compound & space group & theory & magnetic moment [Bohr magnetons per atom] \\
\hline
monoclinic SbF4 & Cm & r2SCAN+D4 & 0.0 \\
monoclinic CaGeI4 & P21/m & optB88-vdW & 0.0 \\
orthorhombic Rb2TlSn3F9 & Amm2 & GGA-PBEsol & 0.0 \\
TlScSe2 & P63/mmc & r2SCAN+rVV10 & 0.0 \\
BiPO4 & C2 & GGA-PBEsol & 0.0 \\
Cs2HfCl4F2 & C2/m & r2SCAN+rVV10 & 0.0 \\
tetragonal CsLiBeCl4 & I-4 & r2SCAN+rVV10 & 0.0 \\
monoclinic TlSr2NbO6 & P21/c & r²SCAN & 0.0 \\
monoclinic RbAuBr4 & P21/c & r²SCAN & 0.0 \\
monoclinic RbZnAsO4 & P21 & r²SCAN & 0.0 \\
trigonal Mg4Cd2In2Te & P-3m1 & r²SCAN & 0.0 \\
K2CeF6 & P-62m & r²SCAN & 0.0 \\